Simulation summary

Q: What does HSE06 give for Ba2BiTaO6 (R-3)?
A: The formation energy is -2.57 eV atom⁻¹.